{"formula": "intermetallic Fe4MnPd3", "sg": "P4/mmm, no. 123", "xc": "r2SCAN meta-GGA", "calculated VBM–CBM gap [eV]": 0.00}